Computed values

Ta3Cr2 (I4/mmm) by SevenNet-l3i5 (machine-learned potential) (remark: without LO-TO splitting) -> highest optical phonon frequency at Γ 234 cm⁻¹
Cu4FeAl5 (P4/mmm) by EAM (force field) (remark: without LO-TO splitting) -> highest optical phonon frequency at Γ 266 cm⁻¹
MgSc2Rh (P4/mmm) by vdW-DF3-opt2 (remark: without LO-TO splitting) -> highest optical phonon frequency at Γ 243 cm⁻¹
HfTa (Pm-3m) by DFT (r2SCAN) (remark: without LO-TO splitting) -> highest optical phonon frequency at Γ 139 cm⁻¹
Mg4HgS2Te3 (Cm) by MACE-MPA-0 (machine-learned potential) (remark: without LO-TO splitting) -> highest optical phonon frequency at Γ 336 cm⁻¹
Y4InGaN2 (P-6m2) by DFT (PBEsol) (remark: without LO-TO splitting) -> highest optical phonon frequency at Γ 389 cm⁻¹
C5H5ClIAs (P2_1/m) by r²SCAN+D3(BJ) (remark: without LO-TO splitting) -> highest optical phonon frequency at Γ 3185 cm⁻¹
Zr4C2SO (R-3m) by SevenNet-l3i5 (machine-learned potential) (remark: without LO-TO splitting) -> highest optical phonon frequency at Γ 548 cm⁻¹
CaMn3SiGe3O12 (R-3) by PET-OMat-S (machine-learned potential) (remark: not the ground state; without LO-TO splitting) -> highest optical phonon frequency at Γ 709 cm⁻¹
CoIrAl2Cu2 (C2/m) by MACE-MPA-0 (machine-learned potential) (remark: without LO-TO splitting) -> highest optical phonon frequency at Γ 345 cm⁻¹
NiPd4In (Cmmm) by DFT (PBEsol) (remark: without LO-TO splitting) -> highest optical phonon frequency at Γ 222 cm⁻¹
HfZrSiP (P-6m2) by DFT (PBEsol) (remark: without LO-TO splitting) -> highest optical phonon frequency at Γ 379 cm⁻¹
C28H24N2O4S4 (P-1), pressurized to 2 GPa by PET-MAD-S 1.6+D3(BJ) (machine-learned potential) (remark: without LO-TO splitting) -> highest optical phonon frequency at Γ 3235 cm⁻¹
BaMg2La (Fm-3m) by SevenNet-0 (machine-learned potential) (remark: without LO-TO splitting) -> highest optical phonon frequency at Γ 139 cm⁻¹
Y2PdMn3Ga4 (P-4m2) by DFT (PBEsol) (remark: without LO-TO splitting) -> highest optical phonon frequency at Γ 282 cm⁻¹
CaPtO3 (P6_3mc) by PET-OMAD-S (machine-learned potential) (remark: without LO-TO splitting) -> highest optical phonon frequency at Γ 677 cm⁻¹
AlZn2SbO6 (R3) by DFT (PBEsol) (remark: without LO-TO splitting) -> highest optical phonon frequency at Γ 715 cm⁻¹
MgBePb2P4 (I-4) by PET-OMat-S (machine-learned potential) (remark: without LO-TO splitting) -> highest optical phonon frequency at Γ 533 cm⁻¹
Ir4Pt5 (I4/mmm) by PET-OMat-S (machine-learned potential) (remark: without LO-TO splitting) -> highest optical phonon frequency at Γ 165 cm⁻¹
Mn3Fe2Co (Pm) by PET-OMat-S (machine-learned potential) (remark: without LO-TO splitting) -> highest optical phonon frequency at Γ 306 cm⁻¹
La2Ru3CoIn4 (P-4m2) by DFT (PBEsol) (remark: without LO-TO splitting) -> highest optical phonon frequency at Γ 258 cm⁻¹
CSi7 (I-42m) by GFN1-xTB (tight binding) (remark: without LO-TO splitting) -> highest optical phonon frequency at Γ 523 cm⁻¹
CsKGe2H6 (Pm) by DFT (PBEsol) (remark: without LO-TO splitting) -> highest optical phonon frequency at Γ 1731 cm⁻¹
Nb2Co4Si3 (P-3m1) by DFT (LDA) (remark: without LO-TO splitting) -> highest optical phonon frequency at Γ 382 cm⁻¹
Mn3Pt5 (P4/mmm) by PET-OMat-S (machine-learned potential) (remark: not the ground state; without LO-TO splitting) -> highest optical phonon frequency at Γ 247 cm⁻¹
ScPt5Sb (P4/mmm) by DFT (PBEsol) (remark: without LO-TO splitting) -> highest optical phonon frequency at Γ 257 cm⁻¹
RbMg4PAs2 (P4/mmm) by AM05 (remark: without LO-TO splitting) -> highest optical phonon frequency at Γ 322 cm⁻¹
ZrWO4 (I4_1/amd) by SevenNet-0 (machine-learned potential) (remark: without LO-TO splitting) -> highest optical phonon frequency at Γ 526 cm⁻¹
C6H8Ga2O4 (P-1) by rVV10 (remark: without LO-TO splitting) -> highest optical phonon frequency at Γ 3337 cm⁻¹
CaMoN2 (Pmmn) by DFT (PBEsol) (remark: without LO-TO splitting) -> highest optical phonon frequency at Γ 782 cm⁻¹
Zn3HgSe2Te2 (Amm2) by Stillinger-Weber (force field) (remark: without LO-TO splitting) -> highest optical phonon frequency at Γ 305 cm⁻¹
Ba2AgIn4Al3 (P-4m2) by hybrid DFT (HSE06) (remark: without LO-TO splitting) -> highest optical phonon frequency at Γ 278 cm⁻¹